At the HSE06 + spin-orbit coupling level, hole transport in CdNaSb (Pnma) shows a Seebeck coefficient at 600 K (doping 1e+18 per cm³) of 305 μV/K, a Seebeck coefficient at 600 K (doping 1e+19 per cm³) of 321 μV/K, a Seebeck coefficient at 600 K (doping 1e+20 per cm³) of 158 μV/K and a Seebeck coefficient at 600 K (doping 1e+21 per cm³) of 46 μV/K. According to r2SCAN+U and HSE06, CrMoO7V (P-1) has a highest polar longitudinal frequency of 1041 cm-1.